DFT results

compound & functional & remark & result \\
\hline
non-crystalline zirconium hafnium niobium strontium oxide (Hf/(Zr+Hf+Nb+Sr) = 0.26, Nb/(Zr+Hf+Nb+Sr) = 0.23, Sr/(Zr+Hf+Nb+Sr) = 0.15) & r2SCAN with HSE06's shift & a learned potential made the glass & theoretical Tauc gap 4.50 eV; refractive index at 633 nm 2.107 \\
non-crystalline Se-Ge-Sb (16 at.% Ge and 11 at.% Sb, balance Se) & r2SCAN+rVV10 & a learned potential made the glass & density 4.559 g/cm³; Young's modulus 16.1 GPa; mean coordination 2.45; mean bond length 2.448 Å; formation energy -0.134 eV/atom \\
non-crystalline As-Te-Ge-Se (27.5 at.% Te, 18 at.% Ge and 13.5 at.% Se, balance As) & HSE06 & a learned potential made the glass & theoretical gap without tail states 1.55 eV \\
amorphous Zr81Al13Sc6 oxide & r2SCAN+rVV10 & a learned potential made the glass & density 5.160 g/cm³; Young's modulus 140 GPa; mean coordination of the cations 6.21; mean bond length 2.098 Å; formation energy -3.62 eV/atom \\
amorphous Si65Ba23Al12 oxide & r2SCAN & a learned potential made the glass & static dielectric constant 7.12 \\
non-crystalline S-Si (33 at.% Si, balance S) & r2SCAN & a learned potential made the glass & static dielectric constant 4.64 \\
non-crystalline tin silicon indium oxide (Si/(Sn+Si+In) = 0.23, In/(Sn+Si+In) = 0.08) & r2SCAN with HSE06's shift & a learned potential made the glass & refractive index at 633 nm 1.903 \\
non-crystalline hafnium strontium yttrium oxide (Hf$_{0.81}$Sr$_{0.1}$Y$_{0.09}$O$_{1.855}$) & r2SCAN & a learned potential made the glass & static dielectric constant 17.4 \\
non-crystalline Al-Y-O (cation ratio Al:Y = 60:40) & r2SCAN with HSE06's shift & a learned potential made the glass & theoretical Tauc gap 5.63 eV; refractive index at 633 nm 1.808 \\
amorphous Si60Al40 oxynitride with 39% N & r2SCAN+rVV10 & a learned potential made the glass & density 2.889 g/cm³; Young's modulus 163 GPa; mean coordination of the cations 4.15; mean bond length 1.753 Å; formation energy -2.23 eV/atom \\
non-crystalline As-Se-S (35 at.% Se and 20 at.% S, balance As) & r2SCAN+rVV10 & a learned potential made the glass & density 4.015 g/cm³; Young's modulus 16.0 GPa; mean coordination 2.45; mean bond length 2.387 Å; formation energy -0.0374 eV/atom \\
non-crystalline aluminum zirconium titanium strontium oxide (Zr/(Al+Zr+Ti+Sr) = 0.17, Ti/(Al+Zr+Ti+Sr) = 0.16, Sr/(Al+Zr+Ti+Sr) = 0.08) & r2SCAN & a learned potential made the glass & static dielectric constant 12.8 \\
amorphous In60Ge28W12 oxide & r2SCAN & a learned potential made the glass & static dielectric constant 12.9 \\
amorphous Ta50Pb31Hf19 oxide & r2SCAN & a learned potential made the glass & static dielectric constant 19.1 \\
non-crystalline tin silicon indium gallium oxide (Si/(Sn+Si+In+Ga) = 0.25, In/(Sn+Si+In+Ga) = 0.11, Ga/(Sn+Si+In+Ga) = 0.06) & r2SCAN & a learned potential made the glass & static dielectric constant 11.2 \\
non-crystalline As-S-Se (44.8 at.% S and 9.2 at.% Se, balance As) & HSE06 & a learned potential made the glass & theoretical gap without tail states 2.42 eV \\